Simulation summary

formula	space group	functional	result
Cs2MgSnSe4	I-42m	PBEsol	single-crystal elastic constant C13 7.51 GPa; single-crystal elastic constant C33 69.78 GPa; single-crystal elastic constant C44 8.89 GPa; Poisson's ratio (Voigt–Reuss–Hill average) 0.276; longitudinal sound velocity v_l (polycrystalline) 2.738 km s⁻¹; transverse sound velocity v_t of the polycrystalline aggregate 1.524 km s⁻¹
tetragonal Cr2 Si2 Y1	#139	r2SCAN	DOS near E_F (about ±0.2 eV) 0.404 states/eV per atom; maximum atom-resolved spin moment 3.224 Bohr magnetons